Task: estimate the r²SCAN result for monoclinic KNa₂SbSeS₃ in #8.
Answer: mean distance from the K site to its 18 nearest neighbours 3.853 Å